Compound	Symmetry	Case	Functional	Average outward breathing displacement of the defect's nearest neighbours [Å]	Maximum host-atom displacement [Å]
Cd3STe2	P3m1	neutral Cd vacancy (site 6 of 6), 48-atom cell	r²SCAN	-0.023	0.330
Ca4SnP	P4/mmm	neutral Sn vacancy, 24-atom cell	r²SCAN	-0.015	0.027
intermetallic Ta₂V₃Co	R3̄m, No. 166	Vac_V×, 24 atoms/cell	r²SCAN	-0.097	0.146
calcium aluminum oxide (Ca₂AlO₄)	I4/mmm, No. 139	V_Al×, 35 atoms/cell	r²SCAN	0.201	0.592